r2SCAN with HSE06 band edges gives interstitial H in Sr2GeO4 (Fddd) (remark: further charges may be stable) a (1-/1+) CTL above the VBM of 3.98 eV and a (1-/1+) CTL below the CBM of 1.25 eV. r2SCAN predicts that the (10-10) surface of Ru3LaB2 (P6/mmm, #191) (outermost layer LaRu, subsurface B) has a work function of 3.60 eV. r2SCAN with HSE06 band edges predicts that an oxygen monovacancy in TaHoO4 (C2/c, #15) (Wyckoff position 8f (0.24, 0.47, 0.21)) (remark: 4f levels left out) has a (2-/1-) CTL above the VBM of 5.61 eV and a (2-/1-) CTL below the CBM of 0.11 eV. HSE06 predicts that La on Al's site next to interstitial Cu in alpha-Al2O3 (R-3c) has an association energy (> 0 is attractive) for La_{Al}^{×} + Cu_{i}^{•••} ⇌ (La_{Al}–Cu_{i})^{•••} of 0.40 eV and an association energy (> 0 is attractive) for La_{Al}^{×} + Cu_{i}^{•} ⇌ (La_{Al}–Cu_{i})^{•} of 0.33 eV. HSE06 gives the (011) surface of C7H6NNaO3S2 (P212121) (ending in H over O (out of NaCHO2N), CH, O, S (out of CS), half a plane of C2H4, C (out of CS), C2HO, NaCHON (out of NaCHO2N), C and C2H2S, from the bulk band edges) an ionization potential of 6.79 eV. r2SCAN with HSE06 band edges gives dysprosium-site thulium in Dy2OS2 (P21/c, #14) (4e (0.08, 0.14, 0.32), under optimal growth conditions for forming this defect) a formation energy (charge +1, Fermi level at VBM) of 0.00 eV and a formation energy (charge 0, Fermi level at VBM) of 0.09 eV. r2SCAN predicts that the (001) surface of LaPt (Cmcm) (ending in LaPt over LaPt) has a work function of 3.03 eV. r2SCAN with HSE06 band edges predicts that oxygen-site nitrogen in LaSb5O12 (R-3m, #166) (Wyckoff position 18h (0.13, 0.87, 0.72), at the chemical potential limit most favourable to the defect) has a defect formation energy with EF halfway between the VBM and CBM of 3.25 eV. r2SCAN+U predicts that a random solid solution of Ni0.625Cu0.375WO4 (P2/c, #13) has an average Ni–O nearest-neighbor distance of 2.07 Å and an average Cu–O nearest-neighbor distance of 2.08 Å. r2SCAN+rVV10 with HSE06 band edges predicts that an indium monovacancy in InCdAgSe3 (Cm, #8) (remark: further charges may be stable) has a (1-/1+) CTL above the VBM of 0.16 eV and a (1-/1+) CTL below the CBM of 0.58 eV. r2SCAN with HSE06 band edges gives O vacancy in MgSiO3 (Pbca) (site 8c at 0.17 0.2 0.72, in the growth that favours it most) (remark: further charges may be stable) a formation energy (charge +2, Fermi level at VBM) of -5.19 eV and a formation energy (charge 0, Fermi level at VBM) of 1.42 eV. r2SCAN with HSE06 band edges gives Hf vacancy in K2HfH6 (P-62m) a ZPL (h⁺ capture at q = +1) of 2.63 eV and a reorganization energy for hole capture by the q = +1 defect of 1.76 eV. r2SCAN gives the (10-11) surface of C14 Be2W (P63/mmc, #194) (outermost layer half a layer of W, subsurface 2 Be) a work function of 4.44 eV. r2SCAN gives the (21-30) surface of Sn3Mg2O8 (P63mc, #186) (outermost layer O, subsurface half a layer of O and Sn2O2) a vertical relaxation of surface oxygen (negative towards the centre of the slab) of 0.04 Å. HSE06 gives the (11-20) surface of MnZnBaF6 (P312, #149) (outermost layer F, subsurface F and F, from the bulk band edges) an ionization potential of 6.62 eV. r2SCAN with HSE06 band edges gives a boron-on-aluminum antisite in AlCu2BS4 (I-4, #82) (optimal growth conditions for forming the defect) a defect formation energy with EF halfway between the VBM and CBM of 0.40 eV. r2SCAN+rVV10 predicts that the (110) surface of GaAgSe2 (Pmn21, #31) (outermost layer Ag, subsurface Se) has a vertical relaxation of surface silver (negative towards the centre of the slab) of -1.26 Å. r2SCAN predicts that the (110) surface of RhCrTi2 (P4/mmm, #123) (outermost layer RhCrTi2, subsurface RhCrTi2) has a μ_loc (topmost Ti atoms) of 0.17 μ_B and a μ_loc (topmost Cr atoms) of 3.10 μ_B. r2SCAN predicts that the (100) surface of CoMo3B3 (Cmcm, #63) (outermost layer CoMo3B3, subsurface CoMo3B3) has a work function of 4.35 eV. HSE06 on a learned potential's paths gives yttrium vacancy (V_{Y}) diffusion in orthorhombic perovskite ScYO3 (ion charge: 3, path: the easiest) a migration energy barrier of 3.21 eV. r2SCAN predicts that the (001) surface of Mn3Sr2As2O2 (I4/mmm, #139) (outermost layer half a layer of Sr, subsurface As and, on the other side, outermost layer half a layer of Sr, subsurface MnO2) has a mean surface excess energy per unit area of 0.98 J/m² and a half the trace of the mean surface stress tensor (tensile positive) of 0.2 N/m. HSE06 gives the (11-22) surface of SrGeTeO6 (P312, #149) (outermost layer O, subsurface 2 O, from the bulk band edges) an electron affinity (EA) of 3.40 eV. r2SCAN gives the (100) surface of gamma-LiIO3 (outermost layer Li, subsurface O, from the bulk band edges) an ionization potential of 6.76 eV. r2SCAN+U gives Mo2WO6 (P42/mnm, #136) a heat of formation of -2.10 eV/atom. r2SCAN with HSE06 band edges predicts that oxygen-site fluorine in Ti5BaO11 (P21/c, #14) (4e (0.21, 0.57, 0.67)) (remark: further charges may be stable) has an emission linewidth at room temperature for hole capture by the 0 charge state of 0.65 eV. r2SCAN gives the (101) surface of Cr2LaSi2C (P4/mmm, #123) (outermost layer half a layer of CrC, subsurface Si) a μ_loc (topmost Cr atoms) of 2.34 μ_B. r2SCAN+rVV10 gives Na and Se on each other's sites in Na2Se2 (P63/mmc) (charge: 0) a defect formation energy E_form of a closely spaced antisite pair of 3.08 eV. RPA+ on HSE06's orbitals predicts that diffusion of lanthanum-site aluminum via lanthanum vacancies in hexagonal La2O3 (-3 charge state) (remark: The lowest form's or the saddle's largest moves, in the smaller cell and then in HSE06, add up to over 0.8 Å, so HSE06's value is less sure; In earlier runs, with structures that HSE06 relaxed itself, its barrier was 1.51 eV, so r2SCAN's may not suit this or the later methods; this method missed its lab check) has a diffusion barrier in the (0 0 1) plane of 1.61 eV. r2SCAN+U predicts that the (001) surface of MoLa2CaO6 (P21/c, #14) (outermost layer O, subsurface 2 La, from the bulk band edges) has an electron affinity (EA) of 1.02 eV. r2SCAN gives a single zinc impurity atom in PdIrB (Fdd2, #43) (remark: it replaces Pd) a solution enthalpy at the solid solubility limit of -0.07 eV and a volume change of -0.4 Å³ per solute atom. r2SCAN gives the (011) surface of Mg5ZrPd6 (Immm) (ending in Mg over Pd, Mg, Pd, Mg, Pd and Zr and, on the other side, ending in Pd over Mg, Pd, Mg, Pd and Zr) a mean surface excess energy per unit area of 1.33 J/m² and a half the trace of the mean surface stress tensor (tensile positive) of 1.2 N/m. r2SCAN gives a random solid solution of W0.5Fe1.5B (I4/mcm, #140) an average magnitude of the local Fe spin moment (atomic spheres) of 2.40 μ_B, an average magnitude of the local W spin moment (atomic spheres) of 0.05 μ_B and an average magnitude of the local B spin moment (atomic spheres) of 0.09 μ_B.